Calculated properties

amorphous InGaZnO4 (cooled at 3 K/ps), In atom (neighbours O at 2.00, 2.01, 2.11, 2.35 and 2.58 Å; nearest metal In at 3.36 Å; 4.61 Å from the defect) at an O vacancy (charge +1; the missing O was bonded to 3 Ga; nearest metals Ga at 1.9 Å, Ga at 1.9 Å, Ga at 2.2 Å, Ga at 2.9 Å and Zn at 3.4 Å) by HSE06 on r2SCAN geometries (remark: not checked against measurements; a learned potential made the glass; this method's Ga and In couplings were 30 to 70% too small in two measured radicals; the isotropic part lacks core polarization; this form is never the stable one in HSE06) → ¹¹⁵In Fermi contact hyperfine coupling -22.1 MHz, ¹¹⁵In A-tensor principal value (smallest by absolute value) -21.3 MHz, ¹¹⁵In hyperfine coupling tensor principal component (intermediate in magnitude) -22.3 MHz, largest-magnitude eigenvalue of the In-115 hyperfine matrix -22.8 MHz